DFT results

compound  space group  case  functional  result
MoSi  P4/nmm  -  r²SCAN  N(E) within ~0.2 eV of E_F 0.326 states/eV per atom; mean Fermi speed 4.534 10⁵ m/s; orientationally averaged unscreened plasma frequency 3.829 eV; ħω_p,ab 4.004 eV; Drude plasma frequency for light polarized along c 3.453 eV; ρ_0λ averaged over transport directions 18.50 10⁻¹⁶ Ω m²
Zr₃PdAl₃Ge₂  P-62m  -  r²SCAN  N(E) within ~0.2 eV of E_F 0.681 states/eV per atom
Ga3NPAs  P3m1  at 5 GPa  GGA-PBEsol  N(E) within ~0.2 eV of E_F 0.084 states/eV per atom; orientationally averaged unscreened plasma frequency 1.619 eV; ħω_p,ab 1.793 eV; ρ_0λ averaged over transport directions 89.98 10⁻¹⁶ Ω m²; in-plane ρλ product 75.49 10⁻¹⁶ Ω m²
CdI2-type titanium ditelluride  -  strained +3% in shear between [1-100] and [11-20]  HISS  N(E) within ~0.2 eV of E_F 0.253 states/eV per atom; mean Fermi speed 4.448 10⁵ m/s
Y₃IrPd₂Al₃  P-62m  -  WC  N(E) within ~0.2 eV of E_F 0.668 states/eV per atom
Ta2AuAl  Cmm2  on the lattice of Ta2AuZn  TM  N(E) within ~0.2 eV of E_F 0.503 states/eV per atom; mean Fermi speed 3.999 10⁵ m/s
ZrNi₂Si₂  I4/mmm  -  WC  N(E) within ~0.2 eV of E_F 0.584 states/eV per atom
AgCu₂I₄  P-42m  (001) in-plane biaxial strain of +2.4%, no out-of-plane cell relaxation  GGA-PBEsol  N(E) within ~0.2 eV of E_F 0.751 states/eV per atom; energy difference ΔE with respect to the unstrained lattice 6.043 meV atom⁻¹; average in-plane stress (tensile positive) 1.220 GPa